Calculated properties

At the r2SCAN meta-GGA level, InGa₂B₂N₅ (P1) shows a mixing enthalpy with respect to Cm InGa₄N₅ and Cm InB₄N₅ of 99.22 meV atom⁻¹.

According to r2SCAN meta-GGA, In₂GaB₇N₁₀ (P1) has a mixing enthalpy with respect to Cm InGa₄N₅ and Cm InB₄N₅ of 57.00 meV atom⁻¹.